Simulation summary

| compound | system | theory | remark | desorption energy of the etch product [eV] |
|---|---|---|---|---|
| fluorinated α-Al2O3 (0001) surface with an F coverage of 15.3 nm⁻² | reaction AlCl2* + F* → Al vacancy + AlFCl2(g) at a top Al atom (originally bonded to 3 O and 3 F), 1.37 nm^2 surface supercell | RPBE//r2SCAN+rVV10 | not checked against measurements; a state may be metastable | 0.06 |